{"formula": "α-cristobalite SiO2(101) with 4.9 single silanols per nm²", "case": "band of the O-H stretch of weakly hydrogen-bonded OH bonded to Si (the lower in wavenumber of 2 such; one mode per cell) at the reacting site after the step O-SiMe3* + ZnEt2 → O-ZnEt* + SiMe3Et (earlier: SiMe3(NMe2) binds at O-H and loses NMe2 as HNMe2), 1.6 nm² cell", "xc": "rev-vdW-DF2", "remark": "the product may have lower forms", "average bond length for the stretching mode [Å]": 0.981}